First-principles data

hybrid DFT (HSE06) predicts that RbVBr6 [C2/m] has a formation enthalpy of -1.04 eV per atom.